First-principles data

Ga1 In1 Mg1 Te4 [I-4, #82], neutral In-on-Ga antisite (In_{Ga}), 35-atom supercell, elemental reference states
functional: r2SCAN+SOC
remark: doubtful: it includes the strain energy of another functional's geometry
defect formation energy: -0.1 eV

C1 Mg1 Ti3 [Pm-3m, #221], neutral Mg-on-Ti antisite (Mg_{Ti}), 40-atom supercell, elemental reference states
functional: PET-OMat-S (machine-learned potential)
defect formation energy: 1.4 eV

Fe1 Mg1 Pt1 Rh1 [F-43m, #216], neutral Rh-on-Mg antisite (Rh_{Mg}), 32-atom supercell, elemental reference states
functional: DFT (PBEsol)
defect formation energy: 1.5 eV

Rh6In3B2Sn2 [P-62m], neutral Sn vacancy, 26-atom cell, from the pure elements
functional: PET-OMat-S (machine-learned potential)
defect formation energy: 2.9 eV

Al4 Fe3 [C2/m, #12], neutral interstitial C atom (C_{i}), Al-rich environment, 42 atoms per supercell
functional: DFT (r2SCAN)
remark: doubtful: it includes the strain energy of another functional's geometry
defect formation energy: 1.9 eV

Cr1 Ir9 Nb2 [P4/mmm, #123], neutral vacant Ir site (Va_{Ir}) (site 3 of 4), 48-atom supercell, elemental reference states
functional: SevenNet-l3i5 (machine-learned potential)
defect formation energy: 2.2 eV

Al2 Ga1 In1 N4 [P3m1, #156], neutral vacant N site (Va_{N}) (site 5 of 8), 48-atom supercell, elemental reference states
functional: DFT (PBEsol)
defect formation energy: 5.0 eV

Lu1 O8 P2 Rb3 [P-3m1, #164], neutral vacant Rb site (Va_{Rb}) (7-fold site), 42-atom supercell, elemental reference states
functional: r2SCAN+D4
defect formation energy: 4.8 eV

Co7Ni2 [P-31m], neutral Ni vacancy, 27-atom cell, Ni-rich
functional: DFT (PBEsol)
defect formation energy: 2.0 eV

Ir3 Ni5 [Cmmm, #65], neutral vacant Ir site (Va_{Ir}) (next to 2 Ir and 10 Ni), Ni-rich environment, 32 atoms per supercell
functional: DFT (r2SCAN)
defect formation energy: 1.7 eV

Ba1 Cu2 In1 S4 [I-42m, #121], neutral In-on-Ba antisite (In_{Ba}), 32-atom supercell, elemental reference states
functional: DFT (LDA)
remark: doubtful: it includes the strain energy of another functional's geometry
defect formation energy: 4.7 eV

Cl2 O2 Pb2 Sr1 [C2/m, #12], neutral Pb-on-Sr antisite (Pb_{Sr}), 28-atom supercell, elemental reference states
functional: DFT (LDA)
remark: doubtful: it includes the strain energy of another functional's geometry
defect formation energy: 4.0 eV

Au2 Sn1 Ti1 [P4/mmm, #123], neutral vacant Sn site (Va_{Sn}), 32-atom supercell, elemental reference states
functional: OFR2
remark: doubtful: it includes the strain energy of another functional's geometry
defect formation energy: 1.9 eV

Yb1 Zn11 [I41/amd, #141], neutral Yb-on-Zn antisite (Yb_{Zn}) (site 2 of 3), Yb-rich environment, 24 atoms per supercell
functional: DFT (r2SCAN)
remark: doubtful
defect formation energy: 1.7 eV

La1 O1 Sr1 [P-1, #2], neutral vacant La site (Va_{La}) (site 2 of 2), 36-atom supercell, elemental reference states
functional: vdW-DF2
remark: doubtful: it includes the strain energy of another functional's geometry
defect formation energy: 2.4 eV

Al1 In1 N1 Sb1 [P3m1, #156], neutral Al-on-In antisite (Al_{In}), 36-atom supercell, elemental reference states
functional: DFT (r2SCAN)
defect formation energy: -0.9 eV